Formula & Symmetry & System & Theory & Result & experiment \\
\hline
TiAlS3 & R32 & no spin & r2SCAN+rVV10 & mass density 3.22 g/cc; atomisation energy per atom 4.92 eV/atom; density of states at the Fermi level 0.35 per eV per atom & - \\
BeCoFe2 & F-43m & - & DFT-r2SCAN & mass density 7.15 g/cc; decomposition energy (negative if stable) 177 meV atom⁻¹; atomisation energy per atom 4.49 eV/atom; density of states at the Fermi level 0.75 per eV per atom & - \\
PtGeO3 & P-1 & - & DFT-r2SCAN & mass density 9.99 g/cc; decomposition energy (negative if stable) 64 meV atom⁻¹; atomisation energy per atom 4.84 eV/atom; density of states at the Fermi level 0.16 per eV per atom & - \\
LaH2 & Pnma & - & DFT-r2SCAN & mass density 5.61 g/cc; decomposition energy (negative if stable) 155 meV atom⁻¹; atomisation energy per atom 3.45 eV/atom; density of states at the Fermi level 0.54 per eV per atom & LaH2 (fcc, Fm-3m): density = 5.14 g/cm³ \\
Ti24CrAl7 & P-6m2 & - & DFT-r2SCAN & mass density 4.35 g/cc; decomposition energy (negative if stable) 23 meV atom⁻¹; atomisation energy per atom 4.64 eV/atom; density of states at the Fermi level 0.56 per eV per atom & - \\
Al2KSbO6 & C2/m & - & r2SCAN+rVV10 & mass density 4.05 g/cc; decomposition energy (negative if stable) 27 meV atom⁻¹; atomisation energy per atom 5.41 eV/atom & - \\
TiGaSc2O5 & P2/c & - & r2SCAN+U & mass density 4.12 g/cc; decomposition energy (negative if stable) 73 meV atom⁻¹; density of states at the Fermi level 0.05 per eV per atom & - \\
CaCd2P2 & P-3m1 & - & DFT-r2SCAN & mass density 4.85 g/cc; decomposition energy (negative if stable) -101 meV atom⁻¹; atomisation energy per atom 2.93 eV/atom & density = 4.87 g/cm³ (CaAl2Si2 type, X-ray density, X-ray diffraction) \\
RhScSrS4 & P21/m & - & DFT-r2SCAN & mass density 3.82 g/cc; decomposition energy (negative if stable) 38 meV atom⁻¹; atomisation energy per atom 4.99 eV/atom & - \\
Mo2WN & C2/m & - & DFT-r2SCAN & mass density 12.47 g/cc; decomposition energy (negative if stable) 52 meV atom⁻¹; atomisation energy per atom 6.23 eV/atom; density of states at the Fermi level 0.52 per eV per atom & - \\
Ga4Cu7 & Pmm2 & no spin & DFT-r2SCAN & mass density 8.33 g/cc; atomisation energy per atom 3.60 eV/atom; density of states at the Fermi level 0.20 per eV per atom & - \\
Si3B4 & Pm & - & DFT-r2SCAN & mass density 2.33 g/cc; decomposition energy (negative if stable) 129 meV atom⁻¹; atomisation energy per atom 5.44 eV/atom & - \\
Zn4FeScO7 & P63/mmc & - & r2SCAN+U & mass density 5.21 g/cc; decomposition energy (negative if stable) 25 meV atom⁻¹ & - \\
MnTeCl6 & Pnn2 & - & r2SCAN+rVV10 & mass density 3.29 g/cc; decomposition energy (negative if stable) 43 meV atom⁻¹; atomisation energy per atom 2.81 eV/atom & - \\
AlNbZr2 & P42/mmc & - & DFT-r2SCAN & mass density 6.32 g/cc; decomposition energy (negative if stable) 113 meV atom⁻¹; atomisation energy per atom 5.54 eV/atom; density of states at the Fermi level 1.16 per eV per atom & - \\
FeZr6Hf25C32 & Pm-3m & - & DFT-r2SCAN & mass density 11.29 g/cc; decomposition energy (negative if stable) 48 meV atom⁻¹; atomisation energy per atom 7.89 eV/atom; density of states at the Fermi level 0.14 per eV per atom & - \\